crystal	space group	system	method	integrated spin density summed over all C sites [electrons]	integrated spin density summed over all H sites [electrons]	integrated spin density summed over all Si sites [electrons]	integrated spin density summed over all V sites [electrons]
4H-SiC	P63mc	vanadium (V, which isn't a vacancy) on Si's site next to interstitial H, 4H polytype, charge -2, spin 1, on the quasi-cubic site of Si, about Cs symmetry	r2SCAN on HSE06 geometries	0.04	0.06	0.14	1.76